[r2SCAN+rVV10] bare, unpassivated (-111) surface of the monoclinic polymorph of HfO2, C atom (in C2F3O2; bonded to 3 F and C) of reacted CF3COOH (split into C2F3O2 (on Hf) and H (on O)), surface coverage 0.76 nm⁻² (remark: other products may be lower): shortest C–F bond length = 1.33 Å, longest C–F bond = 1.35 Å, d_C-C = 1.55 Å, z coordinate relative to the highest non-hydrogen atom of the slab without adsorbate = 2.7 Å
[r2SCAN+rVV10] bare (111)-oriented aluminum surface, C atom (bonded to 2 F and C, and to Al of the surface; one of 2 alike) of intact adsorbed hexafluorobutadiene, surface coverage 0.91 nm⁻² (remark: at best metastable, as a reacted form is lower): shortest C–F bond length = 1.38 Å, longest C–F bond = 1.39 Å, d_C-C = 1.50 Å, distance from adsorbate C to the bonded surface Al atom = 2.10 Å, z coordinate relative to the highest non-hydrogen atom of the slab without adsorbate = 2.4 Å